Calculated properties

We ran r2SCAN+rVV10 on a Pbcn-phase HfO2 supercell with substitutional doping of 6.25 Nb per 100 cations and 3.12 N per 100 anions (no applied stress, one SQS realization with cell contents Hf30Nb2O62N2) and found that its effective coordination number of Nb is 5.1, its mean bond length of Nb is 1.986 Å, its effective coordination number of Hf is 5.8, its mean bond length of Hf is 2.082 Å, its effective coordination number of O is 2.9 and its mean bond length of O is 2.079 Å. When tetragonal (P42/nmc) ZrO2 co-doped with 3.12 at.% Ca and 6.25 at.% Nb (cation basis) (no applied stress, one SQS realization with cell contents Zr29Nb2CaO64) is calculated with r2SCAN+rVV10, the effective coordination number of Nb is 4.4, the mean bond length of Nb is 1.924 Å, the effective coordination number of Zr is 6.8, the mean bond length of Zr is 2.157 Å, the effective coordination number of Ca is 7.7 and the mean bond length of Ca is 2.340 Å. We ran r2SCAN+rVV10 on antipolar orthorhombic (Pbca) Hf0.5Zr0.5O2 with Al on 12.5% of the cation sites and Nb on 12.5% of the cation sites (stress-free, one quasi-random Hf12Zr12Al4Nb4O64 cell) and found that its effective coordination number of Nb is 6.6, its mean bond length of Nb is 2.044 Å, its effective coordination number of O is 3.3 and its mean bond length of O is 2.093 Å.